Cr2FeCoO6 in R3, No. 146 / DFT (PBEsol) / calculated energy gap: 0.00 eV
Hf3ZrS4Se4 in P3m1, No. 156, nanosheet, 2 layers / GLLB-SC / calculated energy gap: 1.35 eV